DFT results

Formula; Space group; System; Functional; Remark; Result
rock-salt tin telluride; -; Cr_Sn, 1 in 16; PBEsol; -; "total spin magnetic moment of the cell 4 μB; largest on-site spin moment 3.790 μB"
SnGe4Si; Pm; Pb substituting for Sn (next to 3 Ge and 1 Si), 1 in 4; PET-MAD-S 1.6 (machine-learned potential); -; substitutional energy 0.6 eV
NbRuCo; #194; -; MACE-MPA-0 (machine-learned potential); -; ΔEf -0.2 eV/atom
Ti₂Te₃; #148; I_Te, 1 in 18; HSE06; -; density of electronic states g(E) within roughly 0.4 eV on either side of the Fermi level 0.446 states/eV per atom
LiLaGe2; Pnma; (001) surface, 5.4 Å film; HSE06; -; calculated minimum vertical band gap 0.379 eV
TiFeTe; #216; Te_Fe⁰, 48-atom cell; r²SCAN; -; "calculated largest energy gap near the Fermi level 0.490 eV; calculated energy separation between the highest filled and lowest empty states 0.490 eV"
ordered Nb₃Mo₀.₂₅W₀.₇₅; #139; -; SevenNet-l3i5 (machine-learned potential); -; "GH 29.07 GPa; Young's modulus (Voigt–Reuss–Hill average) 83.29 GPa; maximum phonon frequency at Γ (simulation cell) 243.6 cm⁻¹; mixing energy relative to Nb₃Mo and Nb₃W in the P4/mmm structure 2.457 meV per atom; Hill-averaged Poisson ratio 0.433; polycrystalline P-wave velocity 4.888 km s⁻¹"
Ti₆PdBi; #200; V_Bi⁰, 32-atom cell; r²SCAN+SOC; -; density of electronic states g(E) within roughly 0.4 eV on either side of the Fermi level 1.149 states/eV per atom
Sc₃N₂; #164; C_N, 1 in 14; r²SCAN; -; density of electronic states g(E) within roughly 0.4 eV on either side of the Fermi level 0.339 states/eV per atom
CuZnGaSe₃ (010) surface; #8; 5.9 Å film; MS1; doubtful: it includes the strain energy of another functional's geometry; surface energy γ 0.4 J/m^2
Li₅CuO₄; #12; -; r²SCAN; -; calculated band gap 1.4 eV
LaNi₃Zn₂ (110) surface; #63; 6.1 Å film; WC; -; density of electronic states g(E) within roughly 0.2 eV on either side of the Fermi level 0.688 states/eV per atom
GaAlBP3; Cm; neutral Li interstitial, 36-atom cell; HSE06; -; "calculated largest energy gap near the Fermi level 1.548 eV; calculated energy separation between the highest filled and lowest empty states 0.000 eV"
Hf2Zr3Rh3; Immm; -; PBEsol; -; "density of electronic states g(E) within roughly 0.2 eV on either side of the Fermi level 0.920 states/eV per atom; GH 41.62 GPa; Young's modulus (Voigt–Reuss–Hill average) 114.6 GPa; Hill-averaged Poisson ratio 0.377; polycrystalline P-wave velocity 4.419 km s⁻¹; polycrystalline transverse sound velocity 1.967 km s⁻¹"
Ta₂Mo; #139; Hᵢ⁰, 27-atom cell; r²SCAN; -; density of electronic states g(E) within roughly 0.4 eV on either side of the Fermi level 0.835 states/eV per atom
Sc7AlN8; Pmmm; neutral Sc vacancy (site 1 of 4), 32-atom cell; PBEsol; doubtful; "total spin magnetic moment of the cell 0.393 μB; largest on-site spin moment 0.065 μB"